| Compound | System | Method | Remark | Hirshfeld spin moment of Li [μ_B] | Total magnetic moment [μ_B] |
|---|---|---|---|---|---|
| single Li atom on freestanding graphene with a V3 defect | at the transition state for passing through | r2SCAN+rVV10 | the spin state depends on the k-mesh | 0.00 | 0 |